Computed values

LiFeO2 in P41212 by r²SCAN+U -> volumetric mass density 3.42 g/cm³, E_compound − E_competing phases 26 meV atom⁻¹; vs measured: LiFeO2 (cubic, Fm-3m): density = 4.368 g/cm³ (single crystal)
Cs4Li2Pr4Bi5 in P-3m1 by DFT-r2SCAN -> volumetric mass density 5.07 g/cm³, E_compound − E_competing phases 15 meV atom⁻¹, electronic DOS g(EF) 0.30 per eV per atom
K2BaO2 in P-3m1 by r²SCAN+rVV10 -> volumetric mass density 3.96 g/cm³, E_compound − E_competing phases 39 meV atom⁻¹, cohesive energy per atom 3.77 eV atom⁻¹
Ag2MoO4 in Fddd by DFT-PBE -> volumetric mass density 4.89 g/cm³, E_compound − E_competing phases -25 meV atom⁻¹, cohesive energy per atom 4.60 eV atom⁻¹; vs measured: Ag2MoO4 (cubic, Fd-3m): density = 6.18 g/cm³ (298 K)
LuHfNbO6 in Cc by DFT-r2SCAN -> volumetric mass density 8.60 g/cm³, E_compound − E_competing phases 43 meV atom⁻¹, cohesive energy per atom 7.30 eV atom⁻¹
Na2Mg3C9Cl8 in P-3m1 by r²SCAN+rVV10 -> volumetric mass density 2.22 g/cm³, E_compound − E_competing phases 32 meV atom⁻¹, cohesive energy per atom 5.25 eV atom⁻¹
Dy2CoIrO6 in P21/c by DFT-r2SCAN -> volumetric mass density 10.27 g/cm³
CmB12 in Fm-3m by DFT-r2SCAN -> volumetric mass density 5.90 g/cm³, E_compound − E_competing phases 20 meV atom⁻¹, cohesive energy per atom 6.24 eV atom⁻¹, electronic DOS g(EF) 0.08 per eV per atom